First-principles data

Calculations on cubic TaCu<sub>2</sub>In (Fm-3m, cubic) with MACE-MPA-0 (machine-learned potential) (remark: without LO-TO splitting) yield a highest zone-center phonon of 181 cm⁻¹.

Calculations on TaNb3AsBi3 (Pmm2) with r2SCAN yield a density of 11.13 g/cm³, a mean distance to the nearest neighbour of 2.781 Å, a lattice constant a of 3.689 Å, a lattice constant b of 3.724 Å, a lattice constant c of 12.62 Å and a mean distance from the Bi site to its 6 nearest neighbours of 2.856 Å.

With HSE06+D3(BJ), we obtain for monoclinic AlSbSe<sub>3</sub> (C2/m, monoclinic) a calculated smallest direct gap of 1.782 eV and a hole mass (harmonic mean over directions) of 0.815 m_e.

With PBEsol, we obtain for tetragonal AgHg<sub>2</sub>AlS<sub>4</sub> (I-42m, tetragonal) a shear modulus (Hill average) of 17.97 GPa, a Young's modulus (Hill average) of 49.45 GPa, an elastic constant C11 of 82.79 GPa, an elastic constant C12 of 59.76 GPa and an elastic constant C13 of 59.05 GPa.

Calculations on PtO (P42/mmc) with HSE06 yield a calculated smallest direct gap of 0.973 eV.

Calculations on rhombohedral InAl<sub>3</sub>N<sub>3</sub>As (R3m, rhombohedral) (biaxially strained by +1.5% in the (0001) plane) with HSE06 (remark: doubtful) yield an energy relative to the unstrained cell of 5.301 meV/atom.

With r²SCAN+rVV10, we obtain for H2Sn2SOI2 (Cm) a density of 4.639 g/cm³, a mean distance to the nearest neighbour of 1.919 Å, a lattice constant a of 13.69 Å, a lattice constant b of 4.155 Å, a lattice constant c of 8.267 Å and a β of the conventional cell of 124.5 °.

With PBEsol, we obtain for monoclinic VMoGe<sub>4</sub> (C2/m, monoclinic) a volume of 14.6 Å³ per atom.